Simulation summary

1. CaTiO3 (Cmcm), holes: HSE06 with spin–orbit coupling Seebeck coefficient at 600 K (doping 1e+18 per cm³) 717 μV/K, Seebeck coefficient at 600 K (doping 1e+19 per cm³) 519 μV/K, Seebeck coefficient at 600 K (doping 1e+20 per cm³) 323 μV/K, Seebeck coefficient at 600 K (doping 1e+21 per cm³) 143 μV/K
2. ThCu2Si2 (I4/mmm), conduction electrons: r2SCAN with spin–orbit coupling (remark: The undoped crystal's own electrons and holes change the coefficient by 10 μV/K or more up to 10²¹ per cm³ at 300 K, up to 10²¹ at 600 K and up to 10²¹ at 900 K, and the second set's often at heavier doping and lower temperature too. Those values, of which some even have their sign reversed, hang on the overlap, and on giving electrons and holes the same relaxation time. r2SCAN can close a real gap) Seebeck coefficient at 600 K (doping 1e+18 per cm³) 2 μV/K, Seebeck coefficient at 600 K (doping 1e+19 per cm³) 2 μV/K, Seebeck coefficient at 600 K (doping 1e+20 per cm³) 2 μV/K, Seebeck coefficient at 600 K (doping 1e+21 per cm³) -4 μV/K
3. Ta2NiSe7 (C2/m), positive charge carriers (holes): HSE06 with spin–orbit coupling Seebeck coefficient at 600 K (doping 1e+18 per cm³) -3 μV/K, Seebeck coefficient at 600 K (doping 1e+19 per cm³) -2 μV/K, Seebeck coefficient at 600 K (doping 1e+20 per cm³) 5 μV/K, Seebeck coefficient at 600 K (doping 1e+21 per cm³) 46 μV/K
4. zinc-blende ZnO, conduction electrons: r2SCAN with spin–orbit coupling Seebeck coefficient at 600 K (doping 1e+18 per cm³) -371 μV/K, Seebeck coefficient at 600 K (doping 1e+19 per cm³) -186 μV/K, Seebeck coefficient at 600 K (doping 1e+20 per cm³) -62 μV/K
5. gallium(II) sulfide (R-3m), positive charge carriers (holes): r2SCAN with spin–orbit coupling Seebeck coefficient at 600 K (doping 1e+18 per cm³) 576 μV/K, Seebeck coefficient at 600 K (doping 1e+19 per cm³) 378 μV/K, Seebeck coefficient at 600 K (doping 1e+20 per cm³) 188 μV/K, Seebeck coefficient at 600 K (doping 1e+21 per cm³) 52 μV/K
6. cubic perovskite CsYbF3 (Pm-3m), positive charge carriers (holes): HSE06 with spin–orbit coupling (remark: The holes are so heavy that they may hop rather than move in bands, which the calculation assumes) Seebeck coefficient at 600 K (doping 1e+18 per cm³) 899 μV/K, Seebeck coefficient at 600 K (doping 1e+19 per cm³) 704 μV/K, Seebeck coefficient at 600 K (doping 1e+20 per cm³) 505 μV/K, Seebeck coefficient at 600 K (doping 1e+21 per cm³) 307 μV/K
7. CaSnV2O8 (C2/m), electrons: r2SCAN with spin–orbit coupling Seebeck coefficient at 600 K (doping 1e+18 per cm³) -776 μV/K, Seebeck coefficient at 600 K (doping 1e+19 per cm³) -577 μV/K, Seebeck coefficient at 600 K (doping 1e+20 per cm³) -379 μV/K, Seebeck coefficient at 600 K (doping 1e+21 per cm³) -180 μV/K
8. Ba3Sb2O6 (P-1), conduction electrons: r2SCAN with spin–orbit coupling Seebeck coefficient at 600 K (doping 1e+18 per cm³) -707 μV/K, Seebeck coefficient at 600 K (doping 1e+19 per cm³) -508 μV/K, Seebeck coefficient at 600 K (doping 1e+20 per cm³) -310 μV/K, Seebeck coefficient at 600 K (doping 1e+21 per cm³) -114 μV/K
9. tritin tetroxide (P42/mbc), conduction electrons: HSE06 with spin–orbit coupling Seebeck coefficient at 600 K (doping 1e+18 per cm³) -444 μV/K, Seebeck coefficient at 600 K (doping 1e+19 per cm³) -252 μV/K, Seebeck coefficient at 600 K (doping 1e+20 per cm³) -109 μV/K, Seebeck coefficient at 600 K (doping 1e+21 per cm³) -73 μV/K
10. strontium disulfate (P-1), positive charge carriers (holes): r2SCAN with spin–orbit coupling (remark: The holes are so heavy that they may hop rather than move in bands, which the calculation assumes) Seebeck coefficient at 600 K (doping 1e+18 per cm³) 831 μV/K, Seebeck coefficient at 600 K (doping 1e+19 per cm³) 632 μV/K, Seebeck coefficient at 600 K (doping 1e+20 per cm³) 434 μV/K, Seebeck coefficient at 600 K (doping 1e+21 per cm³) 234 μV/K
11. Zr3N4 (Pnma), electrons: r2SCAN with spin–orbit coupling Seebeck coefficient at 600 K (doping 1e+18 per cm³) -702 μV/K, Seebeck coefficient at 600 K (doping 1e+19 per cm³) -503 μV/K, Seebeck coefficient at 600 K (doping 1e+20 per cm³) -304 μV/K, Seebeck coefficient at 600 K (doping 1e+21 per cm³) -102 μV/K
12. Ba4TeSe3 (Pmmm), conduction electrons: HSE06 with spin–orbit coupling Seebeck coefficient at 600 K (doping 1e+18 per cm³) -582 μV/K, Seebeck coefficient at 600 K (doping 1e+19 per cm³) -385 μV/K, Seebeck coefficient at 600 K (doping 1e+20 per cm³) -196 μV/K, Seebeck coefficient at 600 K (doping 1e+21 per cm³) -60 μV/K
13. ZnSnF4 (P-1), conduction electrons: r2SCAN with spin–orbit coupling Seebeck coefficient at 600 K (doping 1e+18 per cm³) -541 μV/K, Seebeck coefficient at 600 K (doping 1e+19 per cm³) -344 μV/K, Seebeck coefficient at 600 K (doping 1e+20 per cm³) -160 μV/K, Seebeck coefficient at 600 K (doping 1e+21 per cm³) -63 μV/K
14. La2AuP2O (C2/m), electrons: r2SCAN with spin–orbit coupling (remark: The undoped crystal's own electrons and holes change the coefficient by 10 μV/K or more up to 10¹⁹ per cm³ at 300 K, up to 10²⁰ at 600 K and up to 10²⁰ at 900 K, and the second set's often at heavier doping and lower temperature too. Those values hang on the gap, and on giving electrons and holes the same relaxation time. r2SCAN usually makes a gap too narrow. HSE06 gives these bands a gap of 0.18 eV) Seebeck coefficient at 600 K (doping 1e+18 per cm³) -32 μV/K, Seebeck coefficient at 600 K (doping 1e+19 per cm³) -46 μV/K, Seebeck coefficient at 600 K (doping 1e+20 per cm³) -129 μV/K, Seebeck coefficient at 600 K (doping 1e+21 per cm³) -68 μV/K
15. NaInSi2O6 (C2/c), electrons: r2SCAN with spin–orbit coupling Seebeck coefficient at 600 K (doping 1e+18 per cm³) -478 μV/K, Seebeck coefficient at 600 K (doping 1e+19 per cm³) -282 μV/K, Seebeck coefficient at 600 K (doping 1e+20 per cm³) -113 μV/K
16. calcium ferrite-type CaAl2O4 (Pnma), electrons: r2SCAN with spin–orbit coupling Seebeck coefficient at 600 K (doping 1e+18 per cm³) -600 μV/K, Seebeck coefficient at 600 K (doping 1e+19 per cm³) -402 μV/K, Seebeck coefficient at 600 K (doping 1e+20 per cm³) -213 μV/K, Seebeck coefficient at 600 K (doping 1e+21 per cm³) -73 μV/K